{"compound": "tetragonal BeNi₂F₆", "space_group": "P4₂/mnm", "method": "r²SCAN", "bulk modulus [GPa]": 135}